compound & space group & case & theory & remark & result \\
\hline
MnPt4Ni5 & P4/m & - & vdW-DF-cx & doubtful: it includes the strain energy of another functional's geometry & formation energy from the elements -0.11 eV per atom \\
MgTi$_{2}$Nb & P4/mmm & - & PBEsol & - & V/N 18.0 Å^3/atom \\
(010)-oriented PdSeI$_{2}$ surface & P$\bar{1}$ & t$_{film}$ = 6.3 Å & PBEsol & - & average nearest-neighbor distance 2.539 Å; height difference between the highest and lowest nuclei in the film 5.744 Å; separation of the closest pair of atoms 2.419 Å \\
LiCN$_{4}$H$_{2}$O & - & Si substitutional on C (Si$_{\mathrm{C}}$) in a sheet, 1 in every 4 substituted & HSE06 & - & calculated widest band gap in the vicinity of the Fermi level 4.396 eV; calculated ε(lowest unoccupied) − ε(highest occupied) 4.396 eV \\
(110)-oriented SrScCuSSe$_{2}$ surface & Cmcm & t$_{film}$ = 7.5 Å & r²SCAN & - & average nearest-neighbor distance 2.450 Å; height difference between the highest and lowest nuclei in the film 6.739 Å; separation of the closest pair of atoms 2.218 Å \\
Ti$_{3}$Cu$_{2}$O & P4$_{1}$32 & Mn substitutional on Cu (Mn$_{\mathrm{Cu}}$), 1 in every 8 substituted & LDA & - & density of states N(E) averaged over approximately E$_{F}$ ± 0.4 eV 0.972 states/eV per atom; spin polarization near the Fermi level 0.03 %; net μ$_{spin}$ per cell 1.294 Bohr magnetons; largest on-site spin moment 2.109 Bohr magnetons \\
SrPd$_{2}$GeP & I4mm & Cd substitutional on Pd (Cd$_{\mathrm{Pd}}$), 1 in every 10 substituted & rev-vdW-DF2 & doubtful: it includes the strain energy of another functional's geometry & ΔE$_{sub}$ 1.00 eV \\
(110)-oriented FeZn surface & P4/mmm & t$_{film}$ = 5.4 Å & PBEsol+DMFT & - & calculated band gap 0.00 eV \\
BaCu$_{2}$Al & - & (11$\bar{2}$0) slab, thickness ≈ 13 Å, indices referred to the ordered cell, Ca substituted for the outermost Ba & HSE06 & - & workfunction 3.81 eV \\
Bi2OS2 & Cmc21 & neutral S vacancy (3-fold site), 30-atom cell & r²SCAN & - & average outward relaxation of the first-neighbor shell around the defect -0.226 Å; maximum host-atom displacement 0.344 Å \\
Mn$_{2}$CuAs$_{2}$O$_{8}$ & P$\bar{1}$ & neutral O monovacancy (V$_{\mathrm{O}}$) (site 4 of 4), supercell size: 26 atoms & PBEsol & - & net μ$_{spin}$ per cell 18 Bohr magnetons; largest on-site spin moment 4.001 Bohr magnetons \\
TiPtSi & Pnma & neutral Si-on-Pt antisite, 24-atom cell & r²SCAN & - & average outward relaxation of the first-neighbor shell around the defect -0.033 Å; maximum host-atom displacement 0.170 Å \\
YPtGa4 & Cmcm & (110) surface, 8.1 Å film & PBEsol & - & workfunction 3.87 eV \\
Cu$_{3}$AsS$_{4}$ & P$\bar{4}$3m & - & vdW-DF-cx & - & density of states N(E) averaged over approximately E$_{F}$ ± 0.4 eV 0.366 states/eV per atom \\
Ca2PdNi3As4 & P-4m2 & - & r²SCAN & - & density of states N(E) averaged over approximately E$_{F}$ ± 0.4 eV 0.540 states/eV per atom \\
La$_{9}$Ga$_{4}$ & I4/m & - & SevenNet-l3i5 (machine-learned potential) & - & minimum optical phonon frequency ω$_{min}$ at the Γ point (imaginary modes negative) 27.08 cm⁻¹ \\
Zr$_{2}$V$_{3}$Pt & P6$_{3}$/mmc & - & r²SCAN & - & unit-cell edge length a 5.122 Å; lattice constant c 8.762 Å; ρ 8.847 g cm⁻³; average nearest-neighbor distance 2.679 Å; separation of the closest pair of atoms 2.464 Å \\
Bi$_{5}$SbS$_{4}$Te$_{5}$ & Cm & 2D form, 1-layer-thick film & SG4 & doubtful: it includes the strain energy of another functional's geometry & formation energy from the elements -0.20 eV per atom \\
Hf$_{6}$BGe$_{2}$ & P31m & neutral Hf monovacancy (V$_{\mathrm{Hf}}$) (11-fold site), 27-atom supercell, elemental reference states & optB86b-vdW & doubtful: it includes the strain energy of another functional's geometry & formation energy 3.60 eV \\
Ag$_{3}$Al$_{4}$ & R$\bar{3}$m & - & r²SCAN & - & V/N 16.4 Å^3/atom \\
(100)-oriented ScCoFeGe$_{2}$ surface & I$\bar{4}$m2 & t$_{film}$ = 7.7 Å & HISS & doubtful: it includes the strain energy of another functional's geometry & specific surface energy 0.18 J m⁻² \\
CoPd$_{5}$As & P4/mmm & neutral As monovacancy (V$_{\mathrm{As}}$), 28-atom supercell, elemental reference states & SevenNet-0 (machine-learned potential) & - & formation energy 1.81 eV \\
(010)-oriented CsAsH surface & C2/m & t$_{film}$ = 8.5 Å & r²SCAN & - & EA 2.16 eV \\
(11$\bar{2}$0)-oriented SrCu$_{2}$Sn surface & R$\bar{3}$m & t$_{film}$ = 8.9 Å & HSE12 & - & calculated band gap 0.00 eV \\